Calculations on Hf$_{3}$TiN$_{4}$ (space group #25) (-2.25% uniaxial strain along [001]) with r²SCAN yield a distance from titanium to the furthest atom in its first coordination sphere of 2.215 Å and an average lateral strain of 0.494 %. Calculations on Ti2N2O (space group Cmc21) (+1.5% biaxial strain in the (010) plane, other dimensions held) with AM05 (remark: doubtful: the k-points may have missed a band edge, or a crossing of bands) yield an electron effective mass m* of 0.98 m_e.